DFT results

Q: What does r2SCAN give for a near-interfacial B atom occupying one Si site in a stack of SiO2 on the polar planes of 4H-SiC (C-coordinated site (CN = 4) in 4H-SiC, d = 1.5 Å from interface 2, (000-1) C face in contact with SiO2) (remark: one site in one model; the same calculation in HSE06 missed its lab check)?
A: The +1/0 trap level above the valence band edge of 4H-SiC is 0.34 eV and the 0/-1 trap level above the valence band edge of 4H-SiC is 0.64 eV.